{"formula": "HfZrO4", "sg": "Cmmm, #65", "xc": "HSE", "calculated largest gap near EF [eV]": 5.269, "calculated highest occupied to lowest unoccupied eigenvalue gap [eV]": 5.269}
{"formula": "MgZnO2", "sg": "Pmmn, #59", "xc": "GGA-PBE", "calculated largest gap near EF [eV]": 1.877, "calculated highest occupied to lowest unoccupied eigenvalue gap [eV]": 1.877, "experiment": "Mg0.5Zn0.5O (alloy): band gap = 4.5 eV (film, metastable solid solution)"}
{"formula": "AgAuY2O4", "sg": "P-6m2, #187", "case": "Y-site Sn, 1 in 8", "xc": "PW91", "calculated largest gap near EF [eV]": 0.871, "calculated highest occupied to lowest unoccupied eigenvalue gap [eV]": 0.000}
{"formula": "Zn2SSe", "sg": "Cm, #8", "case": "neutral S vacancy (site 1 of 3), 36-atom cell", "xc": "HSE", "calculated largest gap near EF [eV]": 3.150, "calculated highest occupied to lowest unoccupied eigenvalue gap [eV]": 3.150}